First-principles data

According to r2SCAN+rVV10 with HSE06 band edges, ZrNBr/GaSe bilayer has an electron barrier from the lower sheet into the upper of -1.06 eV.
At the r2SCAN+rVV10 with HSE06 band edges level, ZrSSe/PtTe2 bilayer (remark: unreliable, as it has next to no gap) shows an electron barrier from the lower sheet into the upper of -0.673 eV.
According to r2SCAN+rVV10 with HSE06 band edges, SnSe on MgAl2S4 has an electron barrier from the lower sheet into the upper of -0.200 eV.
At the r2SCAN+rVV10 with HSE06 band edges level, PtS2/WS2 bilayer shows an electron barrier from the lower sheet into the upper of -0.454 eV.
According to r2SCAN+rVV10 with HSE06 band edges, BiOBr on MoO3 has an electron barrier from the lower sheet into the upper of 1.73 eV.
According to r2SCAN+rVV10 with HSE06 band edges, BiOI on MoO3 (remark: unreliable, as it has next to no gap) has an electron barrier from the lower sheet into the upper of 1.26 eV.
According to r2SCAN+rVV10 with HSE06 band edges, SnS2/MoTe2 bilayer (remark: unreliable, as it has next to no gap) has an electron barrier from the lower sheet into the upper of -1.16 eV.
At the r2SCAN+rVV10 with HSE06 band edges level, HfSSe/PtTe2 bilayer (remark: unreliable, as it has next to no gap) shows an electron barrier from the lower sheet into the upper of -0.633 eV.
At the r2SCAN+rVV10 with HSE06 band edges level, Mo0.75W0.25Se2 on MoSTe shows an electron barrier from the lower sheet into the upper of -0.404 eV.
According to r2SCAN+rVV10 with HSE06 band edges, W0.75Mo0.25Te2/WSeS bilayer has an electron barrier from the lower sheet into the upper of 0.338 eV.
At the r2SCAN+rVV10 with HSE06 band edges level, PtO2/PtSe2 bilayer shows an electron barrier from the lower sheet into the upper of -0.441 eV.
According to r2SCAN+rVV10 with HSE06 band edges, MoS2/phosphorene bilayer has an electron barrier from the lower sheet into the upper of -0.301 eV.
According to r2SCAN+rVV10 with HSE06 band edges, CdI2 on In2Se3-oct has an electron barrier from the lower sheet into the upper of 1.82 eV.